r²SCAN+rVV10//rev-vdW-DF2 gives the reaction HCHO* → HCO* + H* on Rh(111) precovered with 1.3 hfac per nm² (1.57 nm² cell, hfac: hexafluoroacetylacetonate) (remark: the same calculation in rev-vdW-DF2 missed its lab check on clean surfaces' barriers; the slab's lower magnetic state isn't used) a forward activation barrier from the adsorbed reactant of 0.12 eV and a reverse activation barrier from the separately adsorbed products of 0.63 eV.

optB88-vdW//rev-vdW-DF2 predicts that the reaction CF2O* → CFO* + F* on Ir(100) (remark: the same calculation in rev-vdW-DF2 missed its lab check) has a forward activation barrier from the adsorbed reactant of 0.05 eV and an apparent activation barrier, referenced to the gas-phase reactant of -0.65 eV.

RPBE//rev-vdW-DF2 predicts that the surface reaction CH3OH* → CH3* + OH* on Ru(10-15) precovered with 1.8 (Cp)/nm² (in-plane cell area 1.69 nm²) has a forward activation barrier from the adsorbed reactant of 1.60 eV, a reverse activation barrier from the separately adsorbed products of 2.89 eV and an apparent activation barrier, referenced to the gas-phase reactant of 1.45 eV.

RPBE//rev-vdW-DF2 gives the reaction HCOOH* → HCO* + OH* on Mo(110) precovered with 3.6 PF3 per nm² (1.12 nm² cell) a forward activation barrier from the adsorbed reactant of 0.19 eV, a reverse activation barrier from the separately adsorbed products of 1.89 eV and a coverage-induced shift of the transition-state energy from its clean-surface value, both relative to the gas phase of -0.02 eV.

r²SCAN+rVV10//rev-vdW-DF2 gives the reaction Co(Me-amd)2* → Co(Me-amd)* + Me-amd* on Si-terminated CoSi2(111) precovered with 8.1 H per nm² (1.49 nm² cell, Me-amd: N,N'-dimethylacetamidinate) (remark: the same calculation in rev-vdW-DF2 missed its lab check on clean surfaces' barriers; it may split as it lands; the layer has a lower arrangement that the search missed; the saddle has no imaginary mode on a rigid slab; may be bound too weakly, as this method favours another spin) a forward activation barrier from the adsorbed reactant of 0.44 eV.